## In3GaSb2Bi2 (space group C2, no. 5)
HSE results
remark: doubtful: it includes the strain energy of another functional's geometry
mixing energy relative to In2SbBi and Ga2SbBi in the I-42d structure: 5.966 meV atom⁻¹